DFT results

PBEsol predicts that hexagonal GaGeN2 (No. 194) has a density of states within about 0.2 eV of the Fermi level of 0.340 states/eV per atom.